Calculated properties

## gas-phase reaction BCl(CH$_3$)$_2$ + HCl → BCl$_2$CH$_3$ + CH$_4$
PW6B95-D3(BJ)//ωB97X-D3(BJ) results
remark: the same calculation in ωB97M-V missed its lab check on activation energies
Δ‡H at 298 K (singlet PES, referenced to separated reactants): 100.5 kJ mol⁻¹